compound  symmetry  case  method  result
Be2SSe  P-4m2  +1.6% uniaxial strain along [110], other dimensions held  r2SCAN  strain energy 1.757 meV per atom; stress along the uniaxial loading direction (positive for tension) 2.334 GPa
Pt₄MoW  P4/mmm  -  LDA  theoretical bandgap 0.00 eV